DFT results

MACE-MPA-0+D3(BJ) (machine-learned potential) run on AgLaSeTe (space group R-3m) finished: formation energy = -1.2 eV/atom
GGA-PBEsol run on Ni5Co3 (space group Pmm2) finished: formation energy = 0.0 eV/atom